DFT results

Crystal & Space group & System & Functional & Remark & Result \\
\hline
Nb$_{5}$Se$_{4}$ & I4/m & $\mathrm{Nb_{i}}$ (q = 0), 27-atom cell & optB88-vdW & - & density of states within about 0.4 eV of the Fermi level 0.571 states/eV per atom \\
Sb$_{4}$As$_{3}$Br$_{3}$ & P-1 & - & r2SCAN+D4 & - & density of states within about 0.4 eV of the Fermi level 0.167 states/eV per atom \\
TaMoS$_{2}$Se$_{2}$ & P3m1 & $\mathrm{S_{Mo}}$ (q = 0), under -1.5% of biaxial strain in the (0001) plane, 24-atom cell & PBE+D3(BJ) & doubtful & density of states within about 0.4 eV of the Fermi level 0.547 states/eV per atom \\
MoRuN$_{2}$ & P6$_{3}$/mmc & $\mathrm{V_{N}}$ (q = 0), 32-atom cell & DFT-PBEsol & - & density of states within about 0.4 eV of the Fermi level 0.672 states/eV per atom \\
W$_{2}$NiCuAl$_{4}$ & P4/mmm & - & SCAN & - & density of states within about 0.4 eV of the Fermi level 0.702 states/eV per atom \\
Mg$_{2}$Sc & P6$_{3}$/mmc & $\mathrm{Al_{Mg}}$, 25% Al & TPSS & - & density of states within about 0.4 eV of the Fermi level 0.940 states/eV per atom \\
TiAl5 & P-62m & - & DFT-PBEsol & - & density of states within about 0.4 eV of the Fermi level 0.857 states/eV per atom; spin polarisation near the Fermi level 7.04 %; largest spin moment on one atom 0.690 μB \\
Ga$_{2}$Al$_{2}$N$_{3}$P & Pmm2 & $\mathrm{Al_{Ga}}$ (q = 0) (next to 4 N), 32-atom cell & DFT-PBEsol & - & density of states within about 0.4 eV of the Fermi level 0.049 states/eV per atom \\
PdNiTe$_{2}$Se$_{2}$ & P2/m & $\mathrm{Pb_{Pd}}$, 1 in 4 & DFT-PBEsol & doubtful & density of states within about 0.4 eV of the Fermi level 0.553 states/eV per atom \\
Fe$_{3}$Co$_{4}$Ni$_{5}$ & Pmm2 & - & DFT (LDA) & - & density of states within about 0.4 eV of the Fermi level 0.970 states/eV per atom; spin polarisation near the Fermi level -34.70 %; largest spin moment on one atom 2.637 μB \\
ZnAl$_{6}$ & R-3m & - & LAK & - & density of states within about 0.4 eV of the Fermi level 0.311 states/eV per atom \\
Ti$_{5}$Te$_{4}$ & I4/m & $\mathrm{V_{Te}}$ (q = 0), 27-atom cell & DFT (LDA) & - & density of states within about 0.4 eV of the Fermi level 0.986 states/eV per atom \\
BaSn$_{5}$ & P6/mmm & $\mathrm{Sr_{Ba}}$, 16.7% Sr & optB88-vdW & doubtful & density of states within about 0.4 eV of the Fermi level 0.472 states/eV per atom \\
PdAu & R-3m & - & TPSS & doubtful & density of states within about 0.4 eV of the Fermi level 0.651 states/eV per atom \\
Ag$_{3}$Sb & Pm-3m & - & DFT-PBE & - & density of states within about 0.4 eV of the Fermi level 0.302 states/eV per atom; energy of mixing from Ag and Sb in the Fm-3m structure -54.21 meV/atom \\
Zr2AlC MAX phase & P63/mmc & S substituting for C, 1 in 8 & DFT-PBE & - & density of states within about 0.4 eV of the Fermi level 0.406 states/eV per atom \\
Hf$_{5}$ZrN$_{6}$ & P-3m1 & $\mathrm{Zr_{Hf}}$ (q = 0) (site 2 of 3), 36-atom cell & DFT-r2SCAN & - & density of states within about 0.4 eV of the Fermi level 0.298 states/eV per atom \\
InNa3O2 & Pmmm & Cd substituting for In, 1 in 4 & DFT-r2SCAN & - & density of states within about 0.4 eV of the Fermi level 0.199 states/eV per atom \\
CrNi2S4 & Fd-3m & - & AM05 & - & density of states within about 0.4 eV of the Fermi level 0.622 states/eV per atom \\
MgSe$_{2}$ & P6$_{3}$/mmc & $\mathrm{P_{Se}}$, 1 in 16 & DFT-r2SCAN & - & density of states within about 0.4 eV of the Fermi level 0.211 states/eV per atom \\
Si$_{5}$C$_{3}$SnGe & Cm & - & GFN1-xTB (tight binding) & - & density of states within about 0.4 eV of the Fermi level 0.175 states/eV per atom; shear modulus (Hill average) 52.14 GPa; Young's modulus (Hill average) 135.4 GPa; highest zone-centre vibration of the computed cell 878.5 cm⁻¹; Poisson's ratio (Hill average) 0.298; longitudinal speed of sound in a polycrystal 6.795 km/s \\
CuPt-ordered In2AsSb & R3m & Sn substituting for Sb, 1 in 7 & DFT-r2SCAN & - & density of states within about 0.4 eV of the Fermi level 0.167 states/eV per atom \\
Hf3ZrNb4N8 & P-6m2 & O substituting for N (next to 3 Hf and 3 Nb), 1 in 16 & DFT-r2SCAN & - & density of states within about 0.4 eV of the Fermi level 0.349 states/eV per atom \\
ordered Ta$_{0.5}$Nb$_{0.5}$Al$_{3}$ & C2/m & $\mathrm{Ta_{Al}}$ (q = 0) (next to 8 Al, 1 Nb and 3 Ta), 24-atom cell & DFT-PBE & - & density of states within about 0.4 eV of the Fermi level 0.314 states/eV per atom \\
A15 trichromium silicide & - & $\mathrm{Zn_{Si}}$, 25% Zn & WC & - & density of states within about 0.4 eV of the Fermi level 0.668 states/eV per atom \\
Si$_{4}$C$_{3}$Ge & Amm2 & $\mathrm{Ga_{Si}}$ (next to 4 C), 1 in 16 & DFT-PBEsol & - & density of states within about 0.4 eV of the Fermi level 0.081 states/eV per atom \\
Ta3Se5S & - & sheet & revPBE & doubtful & density of states within about 0.4 eV of the Fermi level 0.456 states/eV per atom \\
ZrTi$_{2}$N$_{3}$ & P-3m1 & $\mathrm{H_{i}}$ (q = 0), 24-atom cell & optB88-vdW & - & density of states within about 0.4 eV of the Fermi level 0.380 states/eV per atom \\
BaPtSb & P-6m2 & $\mathrm{Fe_{Pt}}$, 1 in 8 & DFT-r2SCAN & - & density of states within about 0.4 eV of the Fermi level 0.478 states/eV per atom; spin polarisation near the Fermi level -7.13 %; net spin moment of the cell 3.614 μB; largest spin moment on one atom 3.091 μB \\
HfTa$_{2}$MoW$_{2}$C$_{6}$ & Pm & - & DFT-PBEsol & - & density of states within about 0.4 eV of the Fermi level 0.378 states/eV per atom \\
pyrite-type PtSb2 & Pa-3 & - & AM05 & - & density of states within about 0.4 eV of the Fermi level 0.188 states/eV per atom \\
V$_{2}$WC$_{3}$ & P-62c & - & DFT-PBEsol & - & density of states within about 0.4 eV of the Fermi level 0.756 states/eV per atom \\